{"compound": "Ti2Ir5Mn", "space_group": "Amm2", "method": "PET-OMat-S (machine-learned potential)", "volume [Å³ per atom]": 14}
{"compound": "Ca3HfTiO7", "space_group": "I4mm", "method": "r2SCAN meta-GGA", "volume [Å³ per atom]": 13}
{"compound": "YMnFeSi2", "space_group": "F222", "system": "F222 atomic arrangement", "method": "PET-OMat-S (machine-learned potential)", "volume [Å³ per atom]": 15}
{"compound": "LaMgHfAs3", "space_group": "P2_1/m", "method": "DFT (PBEsol)", "volume [Å³ per atom]": 22}